Computed values

tetragonal Yb8CoBi3N3 (P4/mmm, No. 123) was studied in r²SCAN+rVV10, where its volume equals 21 Å³ per atom.